| formula | space group | functional | lowest ω_opt(Γ) (< 0 if imaginary) [cm^-1] |
|---|---|---|---|
| rhombohedral Ga7P5Sb2 | R3m, rhombohedral | SevenNet-l3i5 (machine-learned potential) | 30.98 |
| tetragonal Rb2GeBr4 | I4/mmm, tetragonal | r2SCAN | -87.00 |